O-vacancy defect near the interface of an amorphous Al₂O₃ film on amorphous SiO₂, 2.1 Å deep in the a-Al₂O₃ layer measured from interface 2, bonded to 3 Al by DFT-r2SCAN (remark: one site in one model; includes a wider rearrangement of the stack; not converged with the cell's size; a lower structure may be missing; the same calculation in HSE06 missed its lab check) -> U_eff = E(q+1) + E(q−1) − 2E(q) at q = +1 -1.08 eV